| Crystal | Space group | Case | Functional | Remark | Result |
|---|---|---|---|---|---|
| wurtzite AlN | P63mc | oxygen–titanium defect pair (O_N–Ti_Al), charge 0, spin 1, about Cs symmetry, nucleus: Ti with 3 N at 2.06 to 2.14 Å and 1 O at 2.16 Å, part of the defect and with the most spin | hybrid DFT (HSE06) | transition-metal guests' couplings missed their lab check; much of the isotropic part may be the PAW potential's error; the orbital term is left out, and may be large | isotropic part of the ⁴⁷Ti hyperfine tensor 33.5 MHz |
| rutile TiO2 | P42/mnm | Os on Ti's site, charge +2, spin 1, about C2h symmetry, nucleus: Ti with 6 O at 1.90 to 2.10 Å, 3.65 Å from the atom with the most spin, mean of 2 alike | r2SCAN on HSE06 geometries | hardly checked against measurements for such a metal; in a test radical the isotropic part was over 25% off the all-electron value | isotropic part of the ⁴⁷Ti hyperfine tensor -1.93 MHz; A_dip(⁴⁷Ti) (A∥ = A_iso + 2A_dip) -0.30 MHz |
| tetragonal SrTiO3 | I4/mcm | Ni on Ti's site, charge -1, spin 1/2, about C1 symmetry, nucleus: Ti with 6 O at 1.84 to 2.04 Å, 3.88 Å from the atom with the most spin, mean of 2 alike | hybrid DFT (HSE06) | hardly checked against measurements for such a metal; some of the distortion may be the host's own | isotropic part of the ⁴⁷Ti hyperfine tensor -6.87 MHz; A_dip(⁴⁷Ti) (A∥ = A_iso + 2A_dip) -0.94 MHz |
| monoclinic HfO2 | P21/c | sulfur–titanium defect pair (S_O–Ti_Hf), charge +1, spin 1/2, on the O site with 3 Hf at a mean 2.08 Å, about C1 symmetry, nucleus: Ti with 6 O at 1.87 to 2.45 Å and 1 S at 2.32 Å, part of the defect, 2.32 Å from the atom with the most spin | DD-PBE0 on HSE06 geometries | transition-metal guests' couplings missed their lab check; this charge is never the stable one | isotropic part of the ⁴⁷Ti hyperfine tensor 0.67 MHz; A_dip(⁴⁷Ti) (A∥ = A_iso + 2A_dip) -0.65 MHz |